Computed values

- NH3* + Cl* -> NH2* + HCl* step on the Si-terminated tetragonal MoSi2(112) slab: harmonic transition-state theory on r2SCAN+rVV10//rev-vdW-DF2 (remark: the same calculation in rev-vdW-DF2 missed its lab check on barriers) log10 of the reverse rate coefficient in s⁻¹ per surface site at 300 °C, for unit coverages of the reacting species 12.5
- gaseous GeHEt⁺, doublet, cation of: ethylhydridogermanium: ωB97X-D3(BJ) stockholder (Hirshfeld) charge on Ge 0.75 e, Hirshfeld partial charge on the terminal hydrogen bound to the central germanium 0.02 e, Hirshfeld (stockholder) charge of the coordinated ethyl group 0.23 e, Hirshfeld atomic spin population of germanium 0.68, Hirshfeld ρs of the terminal H at the central Ge 0.09, Hirshfeld spin population of the C2H5 ligand 0.23
- Mo in place of one Cu atom 5.4 Å below the Cu(100) surface: RPBE on rescaled rev-vdW-DF2 geometries (remark: the same calculation in rev-vdW-DF2 missed its lab check on pure metals) Mo-for-Cu substitution energy vs. solid molybdenum and copper 1.69 eV
- aqueous [SnCl(OH)4(H2O)]⁻ ion, geometry: octahedral, multiplicity: 1: B3LYP-D4/C-PCM with no outer waters O–H distance for the bond involving the most positive hydrogen atom 0.972 Å, zero point energy EZP 200.2 kJ/mol, coordination number of tin 6
- a-InGaZnO (In:Ga:Zn = 1:3:2), O atom (bonded to 1 In, 1 Ga and 1 Zn; 2.52 Å from the defect) at an O vacancy holding one H (charge -1; as H on metal; the missing O was bonded to 1 In, 1 Ga and 2 Zn; nearest metals Ga at 1.5 Å, Zn at 1.9 Å, Zn at 2.6 Å, In at 2.7 Å and Ga at 3.6 Å): r2SCAN (remark: not checked against measurements; a learned potential made the glass; it may ionize in a larger cell; metals trap two of the electrons, and in HSE06 such forms are almost never as stable as charge +1; without the cell's charged background, about 0.2 eV higher per unit of positive charge; with the core hole its sign may differ) initial-state O 1s core-level shift (CLS) from the mean O binding energy in the defect-free film -0.47 eV, O 1s binding energy shift without final-state effects, relative to the same atom in the absence of the defect -0.55 eV
- the gas-phase dissociative ionization e⁻ + WOCl4(PMe3) → WCl4(PMe3) + O⁺ + 2 e⁻: PBE0-D3(BJ)//ωB97X-D3(BJ) (remark: not checked against measurements) thermochemical threshold at 0 K 19.18 eV
- aminated monoclinic HfO2(001), with 3.8 bridging NH2 and 3.8 bridging OH per nm², etch step *Hf + *OH + HCl(g) + H2O(g) → *Hf-Cl + H2O(g) + H2O(g) (HCl turning OH into H2O, with H2O as the proton's relay), 1.06 nm² cell: r2SCAN+rVV10 (remark: the surface is metastable, as it has a lower form) zero-point vibrational energy correction to the barrier from the adsorbed state -0.03 eV, zero-point energy correction to the transition-state energy, relative to the separated reactants 0.12 eV, zero-point vibrational energy correction to the coadsorption energy of both reactants before reaction 0.14 eV
- a-InGaZnO (In:Ga:Zn = 3:1:2), O atom (bonded to 2 In, 1 Ga and 1 Zn; 3.06 Å from the defect) at an O vacancy (charge +2; the missing O was bonded to 2 In and 2 Zn; nearest metals Zn at 1.9 Å, In at 2.2 Å, In at 2.3 Å, Zn at 2.5 Å and In at 3.6 Å): r2SCAN (remark: not checked against measurements; a learned potential made the glass; without the cell's charged background, about 0.2 eV higher per unit of positive charge; with the core hole its sign may differ) initial-state O 1s core-level shift (CLS) from the mean O binding energy in the defect-free film 0.52 eV, O 1s binding energy shift without final-state effects, relative to the same atom in the absence of the defect 0.21 eV
- ethylenediamine-mediated aqueous Si–N bond hydrolysis in the Si(NH2)2(OH)-NHSiH3 cluster model of SiN_x, 3 additional explicit H₂O, etchant at 1 mol L⁻¹, associative reaction path: PBE0-D3(BJ)/SMD//B3LYP-D4 (remark: this method missed its lab check; ωB97M-V's Si-N barriers are far below those from measured etch rates) Gibbs free energy of activation ΔG‡ at 25 °C for the greatest climb from the reactants or any previously reached minimum 54.7 kJ/mol, base-10 logarithm of the per-bond Eyring rate in s⁻¹ at 25 °C and an etchant concentration of 1 mol L⁻¹ 3.2
- reaction Al(CH3CH(CH2)CH3)(hfac)* → Al(hfac)* + CH3CH(CH2)CH3* on Al-terminated θ-CuAl2(001), hfac: hexafluoroacetylacetonate: rev-vdW-DF2 (remark: this method puts whole depositions too far uphill) ΔE_rxn (species adsorbed separately) 0.94 eV
- the aqueous cleavage of the Si-N bond of SiH(NH2)2-NHSiH3 (a cluster model of hydrogen-rich nitride or polysilazane) by acid hydrolysis with H3O⁺, 3 further explicit waters, etchant at 1 mol/L, associative path: B3LYP-D4/C-PCM (remark: this method missed its lab check; probably overstates the barrier, as another protonated group would leave first; another path, with a much lower barrier, may be taken instead; ωB97M-V's Si-N barriers are far below those from measured etch rates) Gibbs free energy increase at 25 °C between the two points that define the ωB97M-V barrier 66.1 kJ/mol
- gaseous YH2, name: yttrium dihydride: CCSD(T)//ωB97X-D3(BJ) (remark: not checked against measurements) vertical ionization potential 6.24 eV, adiabatic ionization energy (AIE) 6.20 eV
- bare monoclinic-phase ZrO2 (-111) substrate, F atom (in F5W; bonded to W; 2.6 Å above the adsorbate-free surface's top heavy atom; one of 2 alike) of reacted WF6 (split into F5W (on O and Zr) and F (on Zr)), surface concentration Γ = 0.75 nm⁻²: HSE06 ΔSCF on r2SCAN+rVV10 geometries (remark: its lab check passed, but had no case like this; other products may be lower) F 1s XPS binding energy referred to the vacuum level of the surface before adsorption and calibrated to a single measured peak 689.75 eV
- H-terminated Si(001)-(2×1) under +3.0% in-plane strain, reaction Si3H8(g) + H* → SiH3* + Si2H6(g) (exchange with a surface group; the molecule's Si atom gives one of its own H atoms to the leaving group, and takes the surface's) at a surface Si atom, 2.51 nm² simulation cell: transition-state theory on rev-vdW-DF2//r2SCAN+rVV10 (remark: not checked against measurements) log k (base 10, s⁻¹) referenced to the adsorbed state, T = 800 °C 4.5, log k (base 10, s⁻¹) referenced to the adsorbed state, T = 1000 °C 5.7
- amorphous In-Ga mixed oxide with a molar In-to-Ga ratio of 1:5, In atom (neighbours O at 2.10, 2.12, 2.18, 2.20, 2.26 and 2.38 Å; nearest metal Ga at 2.95 Å; 4.54 Å from the defect) at an O vacancy holding one H (charge 0; as H on metal; the missing O was bonded to 3 Ga; nearest metals Ga at 1.7 Å, Ga at 1.8 Å, Ga at 2.2 Å, Ga at 3.4 Å and Ga at 3.5 Å): HSE06 on r2SCAN geometries (remark: a learned potential made the glass; it may ionize in a larger cell; this form is never the stable one in HSE06) s-like net spin within the atom's PAW radius 0.003 electrons, spin-up minus spin-down p occupancy of the atom's PAW sphere 0.001 electrons, spin-up minus spin-down d occupation in the atom's PAW sphere 0.000 electrons
- hydrogenated silicon-rich silicon nitride (SRN, a-SiN:H, H atomic fraction 13%) represented by Si52N56H16, reaction Si-N + H2O → Si-OH + H-N of one molecule with one Si-N bond, at one 1.73 Å bond picked as typical, with the attacked Si bonded to 1 H, 2 N and 1 Si, and the leaving N to 3 Si at angles of 108° and 127° to the bond: PBE0-D3(BJ) on r2SCAN+rVV10 geometries (remark: the glass is a bond-switching model) computed Γ-point band gap of the cell before the molecule is introduced 3.99 eV, computed Eg (supercell, Γ, pre-reaction complex) 3.97 eV
- the reaction AlClF2* → AlClF* + F* on Al-terminated Al3Ta(110): r2SCAN+rVV10//rev-vdW-DF2 (remark: the same calculation in rev-vdW-DF2 missed its lab check; the top lies below the separated reactants or products) Ea from the adsorbed reactant 0.86 eV, transition-state energy relative to the gas-phase reactant -1.84 eV
- amorphous In-Zn oxide (In:Zn = 2:1), O atom (bonded to 2 In and 2 Zn; 3.00 Å from the defect) at interstitial H (charge +1; as a hydroxyl; nearest metals Zn at 2.4 Å, Zn at 2.5 Å, In at 2.6 Å, In at 2.7 Å and In at 2.9 Å): HSE06 on r2SCAN geometries (remark: such values missed their lab check; a learned potential made the glass; the sign means little, as η is near 1) NQCC C_Q for ¹⁷O -1.05 MHz
- gas-phase reaction Si(OMe)3(iPr-amd) → Si(OMe)3 + iPr-amd, iPr-amd: N,N'-diisopropylacetamidinato: PBE0-D3(BJ) (remark: not checked against measurements) bond dissociation enthalpy at 298 K 405.4 kJ/mol, reaction entropy at 298 K and 1 bar 234 J/(mol K)
- gaseous CuCp2, name: bis(cyclopentadienyl)copper: binary-encounter-Bethe (BEB) theory on Hartree-Fock orbitals with an ωB97M-V threshold (remark: not checked against measurements; its ionization threshold is unsure; Hartree-Fock's electronic state may differ from DFT's) electron-impact total ionization cross section (TICS) at 50 eV 22.5 Å², electron-impact total ionization cross section (TICS) at 70 eV 23.9 Å², electron-impact total ionization cross section (TICS) at 100 eV 23.5 Å², electron-impact total ionization cross section (TICS) at 200 eV 19.0 Å², electron-impact total ionization cross section (TICS) at 500 eV 11.5 Å², electron-impact total ionization cross section (TICS) at 1000 eV 7.11 Å²
- CH3C(CH)CC(CH)CH3/Ru(10-11): RPBE//rev-vdW-DF2 (remark: the same calculation in rev-vdW-DF2 missed its lab check) formation energy relative to CH4(g) and H2(g) 6.94 eV
- clean W(110) surface, reaction MoCl5 → MoCl4* + Cl* at a full inhibitor layer of diethyl sulfide (bound by Et2S → C2H5S* + C2H5*; 2.7 per nm²), surface cell area 1.48 nm², p = 10 Pa: transition-state theory on rev-vdW-DF2//r2SCAN+rVV10 (remark: not checked against measurements; from a constrained structure, not a true saddle; the inhibitors move aside, over an unknown barrier; the product can fall back, so it assumes a further step that takes 1 s; with estimated vibrations) log10 of the net turnover frequency in s⁻¹ at 250 °C, neglecting competing reactions -5.9, log10 of the net turnover frequency in s⁻¹ at 400 °C, neglecting competing reactions -4.4, log10 of the net turnover frequency in s⁻¹ at 550 °C, neglecting competing reactions -3.4
- clean NiSi(010) (Pnma setting, b the shortest axis), Cl atom (bonded to Si; one of 5 alike) of intact adsorbed Si2Cl6, surface concentration Γ = 0.89 nm⁻²: r2SCAN on r2SCAN+rVV10 geometries (remark: the thin slab distorts; the surface is metastable, as it has a lower form; at best metastable, as a reacted form is lower) ground-state QTAIM charge of Cl -0.72 e, spread of the Cl 2p3/2 initial-state shifts across like atoms (highest minus lowest) 0.22 eV
- amorphous InGaZnO4 of low density (4.75 g/cm³), O atom (neighbours Ga at 1.82 Å (which has 4 O), Zn at 1.95 Å (4 O), In at 2.08 Å (5 O)), defect-free, quenched sample 4, 1 eV broadening, energy scale calibrated to ZnO's measured peak: LAK with a full core hole on r2SCAN geometries (remark: not checked against measurements; a learned potential made the glass) O K-edge absorption cross section at the 1st of 4 peaks 0.98 Mb, peak absorption cross section at the oxygen K edge (2nd peak out of 4) 0.82 Mb, oxygen K-edge X-ray absorption cross section at peak 3 of 4 0.69 Mb, absolute height of the 4th of 4 oxygen K-edge XAS peaks 0.55 Mb